Calculated properties

PBE run on 2H-LiNbS2 in P63/mmc, (10-10) surface, 11.5 Å film finished: IP = 4.5 eV
PBEsol+D3(BJ) run on BiSb3TeSe5, 2D slab finished: IP = 5.6 eV
LDA run on Sn2PbGeSe4, 2D slab (remark: doubtful) finished: IP = 4.3 eV
r²SCAN run on GaNbO4 (gallium niobate) in C2/m, (110)-oriented surface, film thickness 7.2 Å finished: IP = 7.7 eV
HSE06 run on hexagonal-diamond germanium, (0001)-oriented surface, 10.1-Å-thick slab passivated with hydrogen finished: IP = 4.7 eV
PBE run on SrCl2, (010) film, about 13 Å thick, with Br for the outermost Cl finished: IP = 7.3 eV
HSE06@PBE run on corundum-type indium oxide in R-3c, (0001)-oriented surface, film thickness 9.7 Å finished: IP = 7.7 eV [experiment: In2O3 (Ia-3): ionisation energy = 8.15 eV]
PBE run on LiAgF2 in Pmn2_1, (100)-oriented surface, film thickness 6.3 Å finished: IP = 6.3 eV